La2Si6O15 (R-3c)
functional: r²SCAN
atomic volume: 13.6 A^3/atom

intermetallic Ni2Zn3 (P4/m)
functional: r²SCAN
line resistivity at 8 nm linewidth and 300 K (square cross-section, r2SCAN): 12.3 uOhm cm

Li2VO3 (C2/m)
functional: r²SCAN+U
crystal density: 3.64 g cm⁻³

Tl6UO12 (thallium uranium oxide) (R-3)
functional: r²SCAN
magnetic moment: 0.00 μB/atom